AlCl2I on Al-terminated θ-CuAl2(001); rev-vdW-DF2; shortest bond from adsorbate Al to surface Al: 2.55 Å; shortest bond from adsorbate Cl to surface Al: 2.41 Å; shortest bond from adsorbate I to surface Al: 2.80 Å; longest Al-Cl bond length within the adsorbate: 2.33 Å; Al-I bond length within the adsorbate: 2.74 Å
gas-phase DEA reaction SiF3I + e⁻ → SiF3 + I⁻; r2SCAN-D4//ωB97X-D3(BJ) (remark: not checked against measurements); thermochemical threshold energy at 0 K: 0.30 eV
bare Cu(100), etch step CH3Cl(g) → CH3 (on 2 Cu) + Cl (on 4 Cu) (CH3Cl breaking its C-Cl bond), 1.01 nm² cell; rev-vdW-DF2//r2SCAN+rVV10 (remark: not checked against measurements); activation barrier (from the adsorbed state): 0.65 eV; transition-state energy (relative to the separated reactants): 0.29 eV; reverse barrier: 1.66 eV; overall barrier (largest rise from any state to a later one): 0.65 eV
the reaction Rh(EtCp)(CO)2* + O* → Rh(cyclo[C(CHCH3)CHCHCHCH])(CO)2* + OH* on Rh(111); rev-vdW-DF2 (remark: the barrier may be too low, as DFT didn't follow the whole path); C-H distance in the transition state (breaking bond): 1.44 Å; H-O distance in the transition state (forming bond): 1.15 Å; magnitude of the transition state's imaginary frequency (rigid slab): 949 cm-1; net Bader charge on the adsorbate in the transition state: -0.63 e; zero-point correction to the forward barrier: -0.16 eV
the gas-phase reaction OCHNCO → HCO + NCO; ωB97M-V//PBE0-D3(BJ) (remark: not checked against measurements); reaction enthalpy at 298 K: 389.7 kJ/mol
reaction Ru(dmbd)(CO)3* + O* → Ru(CO)3* + CH3C(CH2)C(CH2)(CH3)O* on Ru(10-11), dmbd: 2,3-dimethylbutadiene; rev-vdW-DF2 (remark: this method missed its lab check; a much lower path may exist); activation barrier from the separately adsorbed reactants: 2.24 eV
gas-phase reaction [Mg(NHMe)2]2 → 2 Mg(NHMe)2; CCSD(T)//PBE0-D3(BJ) (remark: not checked against measurements); dissociation enthalpy at 298 K: 260.2 kJ/mol
Ru at the coincidence-lattice interface between Cu(111) and Si-terminated 3C-SiC(111), one solute per 0.72 nm² of interface, lattice-matched at 13:9 surface cells with a 13.9° twist, mismatch strain of -1.4% and -1.4% taken up by SiC; DFT-r2SCAN (remark: this method missed its lab check; an idealized interface, with no sites tried inside the SiC; the conductor would break within itself first); Rice-Wang change in the work of separation per solute atom (negative if embrittling) (solute on the Cu fracture surface): 1.15 eV; change in the work of separation per area (solute on the Cu fracture surface): 0.26 J/m²
tetragonal (P42/nmc) ZrO2 doped with 9.38 at.% Ti (cation basis), σ = 0, single SQS configuration, Zr29Ti3O64; r2SCAN+rVV10 (remark: this method missed its lab check; the cell is held, and may deform if free); mean static permittivity (at fixed strain): 50.0; lowest principal static permittivity (at fixed strain): 18.8; middle principal static permittivity (at fixed strain): 63.1; highest principal static permittivity (at fixed strain): 68.2
β-Si3N4(0001) with Cl and NH coverages of 6.0 and 6.0 nm⁻², reaction Mo(CO)6 → Mo(CO)5* + CO, 1.50 nm² supercell; optB88-vdW//r2SCAN+rVV10 (remark: r2SCAN+rVV10 missed its lab check on barriers); activation barrier (from the adsorbed state): 1.50 eV; transition-state energy (relative to the separated reactants): 1.02 eV
wurtzite AlN (P6_3mc, no. 186), point defect Ge_N, charge 0, spin 1/2, about C1 symmetry, nucleus: Al with 4 N at 1.87 to 1.90 Å, 4.83 Å from the atom with the most spin; r2SCAN on HSE06 geometries; net spin on the atom (in its Voronoi cell): 0.006 electrons
chlorine transfer to the surface (SiH2Cl2* → SiH2Cl* + Cl*) on Si-terminated CoSi2(111) with an initial Si adatom density of 16.1 nm⁻², surface cell area 1.12 nm²; RPBE//rev-vdW-DF2 (remark: the reactant is unbound in this method, so this means little); activation barrier from the adsorbed reactant: 0.98 eV
one tantalum atom on an unsupported 1H-NbS2 monolayer with a pair of sulfur vacancies stacked directly above one another in the two faces; rev-vdW-DF2 (remark: the same calculation in r2SCAN+rVV10 missed its lab check; includes a lasting relaxation of the sheet); binding energy (at its deepest site, against the free atom, positive if bound): 7.88 eV; energy relative to the free atom (at the transition state for passing through): -6.22 eV; energy relative to bulk Ta (at its deepest site): 0.37 eV; energy relative to bulk Ta (at the transition state for passing through): 2.03 eV; energy relative to an adatom on the pristine sheet (at its deepest site): 0.04 eV; energy relative to an adatom on the pristine sheet (at the transition state for passing through): 1.70 eV
amorphous Al2O3 with 7.2 OH per nm², carrying the product of MoCl5 → MoCl4* + Cl* (with one of the surface's O pulled off it and onto the Mo in the product's settled form, so that the unit has no bond to the surface), H2 adsorbed, 1.11 nm² supercell; transition-state theory on optB88-vdW//r2SCAN+rVV10 (remark: not checked against measurements; one patch of a glass that a learned potential made; the precursor's own reaction is doubtful; the slab has a lower form); log10 of the rate constant of molecular desorption in s⁻¹ (150 °C): 12.0; log10 of the rate constant of molecular desorption in s⁻¹ (250 °C): 12.0; log10 of the rate constant of molecular desorption in s⁻¹ (350 °C): 12.0; log10 of the rate constant of molecular desorption in s⁻¹ (450 °C): 11.9
gaseous NS, name: nitrogen monosulfide; binary-encounter-Bethe (BEB) theory on Hartree-Fock orbitals with an ωB97M-V threshold (remark: not checked against measurements); peak total electron-impact ionization cross section: 4.65 Å²; electron energy at the peak of the ionization cross section: 74 eV
reaction MoCp2* → Mo(cyclo[CCHCHCHCH])(Cp)* + H* on Mo(111); harmonic transition-state theory on rev-vdW-DF2 (remark: this method missed its lab check on barriers); log10 of the forward rate constant in s⁻¹ (200 °C): 7.2; log10 of the forward rate constant in s⁻¹ (300 °C): 8.3; log10 of the forward rate constant in s⁻¹ (400 °C): 9.1; log10 of the backward rate constant in s⁻¹ (300 °C, per site at unit coverages): 5.8
electron-impact ion-pair formation from gas-phase MoOBr2 giving MoBr2⁺ and O⁻; r2SCAN-D4//ωB97X-D3(BJ) (remark: not checked against measurements); thermochemical threshold energy at 0 K: 13.57 eV
gaseous IrBr4, name: iridium tetrabromide; ωB97M-V//ωB97X-D3(BJ) (remark: a ground state's spin is unsure); electronic energy of the quartet relative to the doublet: 0.10 eV
HfO2 on In-terminated InAs(001), Hf atom (bonded to 7 O at 2.07 to 2.23 Å; 3.7 Å into the amorphous HfO2 from the interface) in a stack; HSE06 ΔSCF (remark: atoms' shifts narrowly missed their lab check; one small model of the interface; the frozen core made Hf's shifts 21% too large in test molecules); core-level Hf 4f binding-energy shift (relative to the mean line inside the amorphous HfO2): 0.45 eV
BN (F-43m, no. 216), point defect S_N, under the most favourable growth conditions for the dopant, Δμ_S = -0.71 eV and Δμ_N = -2.38 eV relative to the elemental phases; r2SCAN with HSE06 band edges (remark: not converged with the cell's size; not checked against measurements); formation energy with Fermi level at valence band top (charge +1): 1.44 eV; formation energy with Fermi level in mid gap: 4.33 eV
ScCu2 (I4/mmm, no. 139), single-crystalline, (111) top surface, I ∥ [1-10], specularity parameter p = 0 at all surfaces; r2SCAN + a Boltzmann size-effect model (remark: not checked against measurements; its bulk resistivity comes from a calculation that missed its lab check); thin-film resistivity at 295 K (5 nm thick): 29.3 μΩ cm; thin-film resistivity at 295 K (10 nm thick): 20.7 μΩ cm; thin-film resistivity at 295 K (20 nm thick): 16.1 μΩ cm
rutile-type TiO2–HfO2 superlattice with (001) interfaces, C2/m phase, 5/1 cation-layer periodicity, no external stress, ideal rutile frame with a ≤ b; DFT-PBEsol (remark: the same calculation in PBEsol on the r2SCAN+rVV10 structure missed its lab check; the rutile cell can't hold a distortion that may lower it); optical permittivity along a: 6.60; optical permittivity along b: 6.60; optical permittivity along c: 7.83
gas-phase dissociative ionization e⁻ + Ti(CF3)(OMe)3 → Ti(CF3)(OMe)2 + OCH3⁺ (rearranged) + 2 e⁻; PBE0-D3(BJ)//ωB97X-D3(BJ) (remark: not checked against measurements); thermochemical threshold energy at 0 K: 11.38 eV
hydroxylated m-ZrO2(-111) slab with 4.5 bridge-bonded OH per nm² of surface, N atom (in C6H18N3O3Zr; bonded to 2 C and Zr) of the adsorbed product of the step O-Zr(NMe2)3* + O3 → O-Zr(NMe2)2(NMeCH2-OOOH)* (earlier: Zr(NMe2)4 binds at O-H and loses NMe2 as HNMe2), adsorption density 0.75 nm⁻²; r2SCAN ΔSCF on r2SCAN+rVV10 geometries (remark: its lab check passed, but had no case like this; the product may have lower forms); core-level N 1s binding energy (from the vacuum level of the adsorbate-free surface, calibrated to one measured line): 402.36 eV